crystal & system & functional & energy relative to the unstrained cell [meV/atom] & uniaxial stress, positive in tension [N/m] \\
\hline
Sb$_{2}$SeTe$_{2}$ & atomically thin sheet, +1.5% uniaxial strain along a shortest lattice vector, other dimensions held & PBEsol & 1.261 & 0.928 \\